DFT results

monoclinic Cd4 Hg3 S8 Zn1 (Pm, no. 6), neutral Hg vacancy (site 1 of 3), 32-atom host supercell, chemical potentials taken from the elemental phases / DFT-HSE06 (remark: doubtful: it includes the strain energy of another functional's geometry) / formation energy 3.8 eV
trigonal C2 N3 Nb3 V2 (P3m1, no. 156), neutral vanadium-on-Nb antisite defect (site 3 of 3), 40-atom host supercell, chemical potentials taken from the elemental phases / DFT-PBEsol / formation energy 0.2 eV
orthorhombic S1 Se3 Sn2 (Pmn2$_{1}$, no. 31), neutral S vacancy, 24-atom host supercell, chemical potentials taken from the elemental phases / DFT-r2SCAN (remark: doubtful: it includes the strain energy of another functional's geometry) / formation energy 1.6 eV
orthorhombic Al12 Rh1 Ru1 (Amm2, no. 38), neutral Rh-on-Ru antisite defect, 56-atom host supercell, chemical potentials taken from the elemental phases / PET-MAD-S 1.6 (machine-learned potential) / formation energy -0.1 eV
orthorhombic Cd6 Se5 Te1 (Pmm2, no. 25), neutral O in an interstitial position, 24-atom host supercell, chemical potentials taken from the elemental phases / DFT-r2SCAN / formation energy 0.0 eV
Ta2NbFe9 (R-3m), neutral Fe vacancy (site 2 of 3), 36-atom cell, from the pure elements / DFT-r2SCAN / formation energy 2.0 eV
triclinic Pb8 S5 Se5 Sn2 (P-1, no. 2), neutral Sn-on-Pb antisite defect (site 4 of 4), 40-atom host supercell, chemical potentials taken from the elemental phases / DFT-r2SCAN (remark: doubtful: the cells may differ in a second way, such as a distortion that only some of them made, so their differences needn't come from the stated change) / formation energy 0.5 eV
tetragonal P1 Sn1 Sr4 (P4/mmm, no. 123), neutral Sn-on-P antisite defect, 24-atom host supercell, chemical potentials taken from the elemental phases / TM (remark: doubtful: it includes the strain energy of another functional's geometry) / formation energy 1.0 eV
orthorhombic Ag1 Pd1 Sc1 (Cmcm, no. 63), neutral Ag vacancy, 36-atom host supercell, chemical potentials taken from the elemental phases / optB88-vdW (remark: doubtful: it includes the strain energy of another functional's geometry) / formation energy 0.9 eV
rhombohedral I2 La2 Pb1 (R-3m, no. 166), neutral I-on-Pb antisite defect, 35-atom host supercell, chemical potentials taken from the elemental phases / PET-OMat-S+D3(BJ) (machine-learned potential) / formation energy -1.8 eV
SrYCuS3 (Cmcm), neutral Cu vacancy, 36-atom cell, from the pure elements / vdW-DF-cx (remark: doubtful: it includes the strain energy of another functional's geometry) / formation energy 1.2 eV
tetragonal Br5 Cs2 Nb1 S1 (I4mm, no. 107), neutral Br-on-S antisite defect, 36-atom host supercell, chemical potentials taken from the elemental phases / DFT (LDA) (remark: doubtful: it includes the strain energy of another functional's geometry) / formation energy -0.6 eV